Simulation summary

| Compound | System | Method | Remark | Δ(E_vac − E_VBM) relative to the bare film (bulk VBM, mean of the two faces) [eV] |
|---|---|---|---|---|
| unsupported 8-cation-layer (011) slab cleaved from ferroelectric o-HfO2 (Pca21) | Ps along c, 1 × (NH2⁻ on the + face, H⁺ on the − face) adsorbed per cell of area 37 Å² | r2SCAN+rVV10 | not checked against measurements; the bare film is only metastable; sensitive to the arrangement of H | 0.32 |
| Pbcn ZrO2 (100) slab in vacuum (6 cation layers) | Miller indices referred to a 5.0 × 5.6 × 5.2 Å cell, 1 HF adsorbed per 29 Å² surface cell on each side | HSE06 on r2SCAN+rVV10 geometries | not checked against measurements; the Pbcn crystal isn't quite a minimum; the bare film is only metastable; sensitive to the arrangement of H | 0.64 |